Simulation summary

DFT (PBEsol) run on inverse Heusler Fe2CoSi finished: density of states within about 0.4 eV of the Fermi level = 0.596 states/eV per atom, spin polarisation near the Fermi level = 4.42 %, largest spin moment on one atom = 2.578 μB, magnetocrystalline anisotropy (positive for an easy axis) = 0.000 meV/atom, magnetocrystalline anisotropy per volume (positive for an easy axis) = 0.000 MJ/m³, orbital moment of the most magnetic element = 0.030 μB
r2SCAN meta-GGA run on tetragonal La5Ag2Sb (I4/mcm), neutral N interstitial defect, 32-atom cell finished: density of states within about 0.4 eV of the Fermi level = 1.109 states/eV per atom
rev-vdW-DF2 run on C11b Cr2Al finished: density of states within about 0.4 eV of the Fermi level = 0.769 states/eV per atom
HISS run on La2VIr4Si3 (P-4m2), neutral Ir interstitial, 30-atom cell finished: density of states within about 0.4 eV of the Fermi level = 0.329 states/eV per atom, spin polarisation near the Fermi level = -0.89 %, largest spin moment on one atom = 1.769 μB
EV93 run on rhombohedral Be17Hf2 (R-3m), neutral vacant Be site (10-fold site), 38-atom cell finished: density of states within about 0.4 eV of the Fermi level = 0.181 states/eV per atom
SOGGA run on hexagonal VCo7 (P-6m2) (remark: doubtful) finished: density of states within about 0.4 eV of the Fermi level = 1.078 states/eV per atom, spin polarisation near the Fermi level = -37.13 %, largest spin moment on one atom = 1.550 μB
DFT (PBEsol) run on rhombohedral MgFeCo3O8 (R-3m), neutral vacant O site (3-fold site), 26-atom cell finished: density of states within about 0.4 eV of the Fermi level = 0.717 states/eV per atom, spin polarisation near the Fermi level = -40.27 %, net spin moment of the cell = 4.219 μB, largest spin moment on one atom = 1.507 μB
HISS run on orthorhombic Ba2AgZn3Sb4 (C222), Ge replacing Sb (site 1 of 3), 1 in 12 (remark: doubtful) finished: density of states within about 0.4 eV of the Fermi level = 0.161 states/eV per atom